| Crystal | Symmetry | System | Method | Remark | Result |
|---|---|---|---|---|---|
| hexagonal SrAs | P-62m | calculated at 300 K | r2SCAN+rVV10 | - | median mean free path (MFP) of heat-conducting phonons 27 nm; median speed of heat-carrying phonons 2.2 km/s; median phonon scattering time for heat-carrying modes 12 ps |
| hexagonal Er3NiAl3Ge2 | P-62m | - | DFT (r2SCAN) | - | average on-site force constant of Er 133 N/m; average on-site force constant of Ni 91 N/m; average on-site force constant of Al 102 N/m; average on-site force constant of Ge 126 N/m |
| tetragonal Sr5B4TeO14 | P4/mnc | - | DFT (r2SCAN) | - | 298 K rms displacement ⟨u_c²⟩^(1/2) of oxygen atoms 0.121 angstrom; r.m.s. amplitude of thermal vibration of O transverse to the c-axis at T = 298 K 0.116 angstrom |
| orthorhombic La3ScO6 | Cmc21 | - | DFT (r2SCAN) | - | root-mean-square displacement of oxygen atoms along a at 298 K 0.097 angstrom; u_rms(O) along b at 298 K 0.092 angstrom; 298 K rms displacement ⟨u_c²⟩^(1/2) of oxygen atoms 0.088 angstrom |
| Ba2Mg17 | R-3m | - | DFT (r2SCAN) | - | superconducting pairing gap 0.017 meV; London penetration depth λL 69 nm; superconducting coherence length 3900 nm; electronic specific heat coefficient γ including electron-phonon enhancement 36 mJ/(K² mol of formula units); total DOS at the Fermi level (both spins) 0.59 per eV per atom; ħω_p 3.3 eV |
| Ce(HCO2)3 | R3m | - | r2SCAN+U | - | Ce-projected mean phonon frequency 134 cm-1; H-projected mean phonon frequency 1655 cm-1; C-projected mean phonon frequency 908 cm-1; O-projected mean phonon frequency 472 cm-1 |
| trigonal RbInW2O8 | P-3m1 | - | DFT (r2SCAN) | has imaginary modes; without LO-TO splitting | highest optical phonon frequency at Γ 1018 cm-1 |
| B1 AlN | - | mobile electrons | HSE06 with spin–orbit coupling | - | max. power factor/τ (T = 300 K) 7.9 ×10¹⁰ W/(m K² s); max. power factor/τ (T = 600 K) 28 ×10¹⁰ W/(m K² s); max. power factor/τ (T = 900 K) 63 ×10¹⁰ W/(m K² s) |